DFT results

According to r²SCAN+rVV10, Ge5Se7 (C2/m) has a mass per unit volume of 5.47 g/cc, an E_hull (compound itself excluded from the hull) of 100 meV atom⁻¹, a cohesive energy of 3.44 eV/atom and a D(E_F) of 0.26 per eV per atom.
According to the study of adsorption in HSE06+D4 (starting from r²SCAN's structures), the (103) surface of PdRhLaGe2 (I-4m2) has a HSE06-D4 adsorption energy of CO of -1.344 eV.
At the r2SCAN meta-GGA level, Cu2TiZr3 (Fd-3m) shows a bulk modulus B of 117 GPa.
According to r2SCAN meta-GGA, Mn3Al5 (P4/mmm) has a heat of formation of -0.24 eV/atom.
At the r2SCAN meta-GGA level, SnPd6Sc (Fm-3m) shows an elastic shear modulus of 63 GPa and a modulus of elasticity of 168 GPa.
According to r2SCAN meta-GGA, orthorhombic perovskite praseodymium orthogallate has a mass per unit volume of 7.34 g/cc and an E_hull (compound itself excluded from the hull) of -11 meV atom⁻¹. Experimentally, it has a density of 7.399 g/cm³ (perovskite, from unit-cell volume).
At the r2SCAN meta-GGA level, RhCuTe4 (P2/m) shows an elastic shear modulus of 26 GPa and a modulus of elasticity of 63 GPa.
According to r²SCAN+rVV10, IrRuSb4C6O6F26 (P1) (remark: the magnetic order is undecided) has a maximum local magnetic moment of 0.51 μ_B, a magnetic polarization J of 0.02 T and an energy of the lowest non-ferromagnetic order relative to the ferromagnetic state of 0.0 meV per magnetic atom.
At the HSE06 hybrid DFT level, CdMgGe2P4 (I-4) (carriers: electrons) shows a HSE06 electron effective mass along the lightest direction of 0.34 mₑ, a HSE06 electron effective mass along the heaviest direction of 0.38 mₑ, an assured conduction-band density of states effective mass at the HSE06 level of 0.46 mₑ, an electron Fermi-surface complexity factor calculated with the HSE06 hybrid functional of 3, an assured electron Fermi-surface complexity factor N_v*K* at the HSE06 level of 1.6 and a minimum vertical separation between the two lowest conduction bands near the CBM (HSE06) of 0.04 eV.
At the r²SCAN+rVV10 level, Sb4O5Br2 (P21/c) shows a magnetic moment per atom of 0.00 μB per atom.
According to r²SCAN+rVV10, Tl3CO3F (P21) has an elastic shear modulus of 11 GPa and a modulus of elasticity of 30 GPa.
At the r2SCAN meta-GGA level, Al2SbP (I-42d) shows a mass per unit volume of 3.50 g/cc and an E_hull (compound itself excluded from the hull) of 40 meV atom⁻¹.
According to r²SCAN+rVV10, OsTh4Se3 (P2/c) has a magnetic moment per atom of 0.00 μB per atom.
At the r2SCAN meta-GGA level, CaPd6As4 (P-6m2) shows a heat of formation of -0.56 eV/atom.
According to r2SCAN meta-GGA, Nb2LaO6 (C2/m) has an elongation of the crystal's equilibrium form of 1.33, a Wulff shape flatness of 1.24, a percentage area of the main crystallographic form in the equilibrium habit of 31 %, an area-averaged γ of the equilibrium crystal shape (ECS) of 0.745 J/m^2 and a formation energy of a 5-nanometer particle of -3.053 eV/atom.
At the r²SCAN+rVV10 level, BiNaTe2 (R-3m) shows an atomic volume of 32.3 Å^3/atom.